amorphous SiO2 surface bearing 4.1 OH groups per nm², reaction O-[C4H12NSi]* + Ru(dmpd)2 → O-Ru(dmpd)* + [C4H12NSi]dmpd (Ru(dmpd)2 = bis(2,4-dimethylpentadienyl)ruthenium) at a full inhibitor layer of bis(dimethylamino)dimethylsilane (bound by SiMe2(NMe2)2 + H* → SiC4H12N* + C2H7N; 2.1 per nm²), less one molecule per cell,, 1.45 nm² cell, gas at 10 Pa
functional: transition-state theory on HSE06-D3(BJ)//r2SCAN+rVV10
remark: not checked against measurements; from a constrained structure, not a true saddle; one patch of a glass that a learned potential made; the final products' energy is unknown; the reference layer relaxed to a lower form; the slab has a lower form; with estimated vibrations
log₁₀ of the net reaction rate per surface site (s⁻¹) at 150 °C, side reactions ignored: -49.9
log₁₀ of the net reaction rate per surface site (s⁻¹) at 250 °C, side reactions ignored: -40.7
log₁₀ of the net reaction rate per surface site (s⁻¹) at 350 °C, side reactions ignored: -34.3